Computed values

Formula  System  Functional  Remark  Result
*Al(CH$_3$)Cl → *Al(CH$_3$) + *Cl over Rh(100)  -  rev-vdW-DF2  this method missed its lab check; the path may rise further; only an estimate, as no saddle converged  activation barrier from the adsorbed reactant 0.38 eV
the reaction Si2H6* → SiH3SiH2* + H* on Ru(10-15) precovered with 5.9 Si per nm²  1.35 nm² cell  optB88-vdW//rev-vdW-DF2  the same calculation in rev-vdW-DF2 missed its lab check on clean surfaces' barriers; an adsorbate has partly split; an adsorbed state may be short-lived; it may split as it lands  activation barrier from the adsorbed reactant 0.03 eV
the reaction HfBr2* → HfBr* + Br* on Si-terminated HfSi(210) (axes b < c < a)  -  optB88-vdW//rev-vdW-DF2  the same calculation in rev-vdW-DF2 missed its lab check  activation barrier from the adsorbed reactant 1.08 eV
reaction Ir(MeCp)(chd)* → Ir(cyclo[C(CH2)CHCHCHCH])(chd)* + H* on Ir(211) precovered with 5.5 H per nm²  1.82 nm² cell, chd: 1,3-cyclohexadiene  r2SCAN+rVV10//rev-vdW-DF2  the same calculation in rev-vdW-DF2 missed its lab check on clean surfaces' barriers; an adsorbate's ring lies on the surface, and has nearly left its metal  activation barrier from the adsorbed reactant 0.47 eV
elementary step Al(CH$_3$)$_2$Cl* → Al(CH$_3$)Cl* + CH$_3$* over the Al termination of Al$_3$Ta(110) covered by an additional 17.2 Al atoms per nm²  slab area 1.4 × 10⁻¹⁴ cm² per cell  optB88-vdW//rev-vdW-DF2  the same calculation in rev-vdW-DF2 missed its lab check on clean surfaces' barriers  activation barrier from the adsorbed reactant 0.45 eV; energy of the transition state relative to the gas-phase reactant -0.57 eV
MoI$_4$* dissociation to MoI$_3$* + I* on the (110) face of Si-terminated Mo$_3$Si carrying 7.4 CH$_3$ per nm²  slab area 1.35 × 10⁻¹⁴ cm² per cell  r2SCAN+rVV10//rev-vdW-DF2  the same calculation in rev-vdW-DF2 missed its lab check on clean surfaces' barriers; the layer has a lower arrangement that the search missed; the layer rearranges into a higher form than its reference, and a lower one may exist; only an estimate, as no saddle converged  activation barrier from the adsorbed reactant 0.34 eV
reaction Hf(cyclo[CCHCHCHCH])(NH)Cl* → Hf(cyclo[CCHCHCHCH])(NH)* + Cl* on Hf/N-terminated HfN(100)  -  RPBE//rev-vdW-DF2  -  activation barrier from the adsorbed reactant 0.90 eV
reaction Ti(CH3)2Cp2* → Ti(cyclo[CCHCHCHCH])(CH3)2(Cp)* + H* on Si-terminated C54-TiSi2(111) precovered with 13.2 H per nm²  slab area 1.82 × 10⁻¹⁴ cm² per cell  RPBE//rev-vdW-DF2  the surface itself rearranges; the layer rearranges into a lower form than its reference; the layer has a lower arrangement that the search missed; counts from the reactant's rearranged layer; the top may be too high, as its layer is in a higher form than the reactant's; the search may have missed a lower arrangement of the layer; may include a further rebuilding of the surface; the reactant is unbound in this method, so this means little  activation barrier from the adsorbed reactant 2.10 eV
breakdown of CH3CH(CH3)NC(C)NCH(CH3)CH3 already adsorbed on Co/Si-terminated CoSi2(110) into CH3CH(CH3)NCC* and CH3CH(CH3)N*  -  RPBE//rev-vdW-DF2  -  activation barrier from the adsorbed reactant 0.68 eV
surface reaction SiHCl$_3$* → SiCl$_3$* + H* over PtSi(011), Si-terminated, axes b < a < c, with a preadsorbed F density of 5.1 per nm²  slab area 1.58 × 10⁻¹⁴ cm² per cell  r2SCAN+rVV10//rev-vdW-DF2  the same calculation in rev-vdW-DF2 missed its lab check on clean surfaces' barriers  activation barrier from the adsorbed reactant 0.80 eV; energy of the transition state relative to the gas-phase reactant 0.37 eV
cyclo[C(CH$_3$)CHCCHCH]* + * → cyclo[C(CH$_2$)CHCCHCH]* + H* on Al-terminated ZrAl$_3$(110) in the D0_23 structure  -  optB88-vdW//rev-vdW-DF2  the same calculation in rev-vdW-DF2 missed its lab check  activation barrier from the adsorbed reactant 1.11 eV
surface reaction H$_2$O_ads → OH_ads + H_ads on RuAl(110), Al/Ru termination  -  rev-vdW-DF2  this method missed its lab check  activation barrier from the adsorbed reactant 0.54 eV; energy of the transition state relative to the gas-phase reactant 0.00 eV
splitting of surface-bound Si$_2$Cl$_6$ into surface-bound SiCl$_2$SiCl$_3$ and Cl on the Co/Si-terminated (100) face of CoSi already carrying 3.4 PF$_3$ adsorbates per square nanometer  slab area 1.17 × 10⁻¹⁴ cm² per cell  RPBE//rev-vdW-DF2  the reactant is unbound in this method, so this means little  activation barrier from the adsorbed reactant 0.16 eV
dissociation of adsorbed AlH(CH$_3$)$_2$ into adsorbed AlH(CH$_3$) and CH$_3$ on the Al/Co-terminated CoAl(110) surface bearing 6.6 Cl atoms per nm²  slab area 0.91 × 10⁻¹⁴ cm² per cell  optB88-vdW//rev-vdW-DF2  the same calculation in rev-vdW-DF2 missed its lab check on clean surfaces' barriers; the barrier may be too high, as the path starts above the reactants' lowest state; further bonds break past the saddle  activation barrier from the adsorbed reactant 0.54 eV; energy of the transition state relative to the gas-phase reactant -1.45 eV
scission of surface-bound Si(CH$_3$)$_3$ into surface-bound Si(CH$_3$)$_2$ and CH$_3$ on Co(0001)  -  RPBE//rev-vdW-DF2  -  activation barrier from the adsorbed reactant 0.61 eV
the reaction CH3OH* → CH3* + OH* on Si-terminated Mo5Si3(110)  -  RPBE//rev-vdW-DF2  a structure isn't fully relaxed  activation barrier from the adsorbed reactant 0.92 eV; energy of the transition state relative to the gas-phase reactant 0.98 eV
F ligand detachment on Al-terminated NiAl(100) (Al(N(CH$_3$)$_2$)F → Al(N(CH$_3$)$_2$) + F, all species adsorbed)  -  optB88-vdW//rev-vdW-DF2  the same calculation in rev-vdW-DF2 missed its lab check  activation barrier from the adsorbed reactant 0.53 eV
elementary step Ti(N(CH$_3$)$_2$)Cl$_2$* → TiCl$_2$* + N(CH$_3$)$_2$* over Si–Ti-terminated Ti$_5$Si$_3$(0001)  -  optB88-vdW//rev-vdW-DF2  the same calculation in rev-vdW-DF2 missed its lab check; the program warned about an electronic state  activation barrier from the adsorbed reactant 0.60 eV
elementary step HCHO* → CH$_2$* + O* on (CH$_3$)$_3$CN-covered Mo(110) with 2.9 preadsorbed (CH$_3$)$_3$CN per nm²  slab area 1.75 × 10⁻¹⁴ cm² per cell  rev-vdW-DF2  this method missed its lab check on clean surfaces' barriers  activation barrier from the adsorbed reactant 0.43 eV; reverse activation barrier from the separately adsorbed products 2.15 eV
elementary step AlH$_2$(N(CH$_3$)$_2$)* → AlH(N(CH$_3$)$_2$)* + H* over the Al-terminated Ni$_2$Al$_3$(10$\bar{1}$1) slab  -  optB88-vdW//rev-vdW-DF2  the same calculation in rev-vdW-DF2 missed its lab check  activation barrier from the adsorbed reactant 0.55 eV; energy of the transition state relative to the gas-phase reactant -2.15 eV
reaction Mo(N(CH3)2)4* → Mo(CH3NCH2)(N(CH3)2)3* + H* on Si-terminated tetragonal MoSi2(112) precovered with 19.4 Mo per nm²  slab area 1.65 × 10⁻¹⁴ cm² per cell  RPBE//rev-vdW-DF2  -  activation barrier from the adsorbed reactant 0.49 eV; energy of the transition state relative to the gas-phase reactant -1.54 eV
reaction TiI4* → TiI3* + I* on Al-terminated Al3Ti(110) precovered with 5.7 C2H5 per nm²  periodic surface cell of 1.4 square nanometres  rev-vdW-DF2  this method missed its lab check on clean surfaces' barriers; the saddle has no imaginary mode on a rigid slab; the program warned about an electronic state; the layer rearranges into a higher form than its reference, and a lower one may exist  activation barrier from the adsorbed reactant 1.03 eV; energy of the transition state relative to the gas-phase reactant 0.55 eV
cleavage of AlI$_3$* into AlI$_2$* and I* on Al/Cu-terminated η2-CuAl(001) (setting with b shortest and a longest)  -  optB88-vdW//rev-vdW-DF2  the same calculation in rev-vdW-DF2 missed its lab check  activation barrier from the adsorbed reactant 0.13 eV; energy of the transition state relative to the gas-phase reactant -2.47 eV
reaction Al(C2H5)(dmap)* → Al(C2H5)* + dmap* on Al/Cu-terminated θ-CuAl2(101)  dmap: 1-dimethylamino-2-propoxide  optB88-vdW//rev-vdW-DF2  the same calculation in rev-vdW-DF2 missed its lab check  activation barrier from the adsorbed reactant 1.49 eV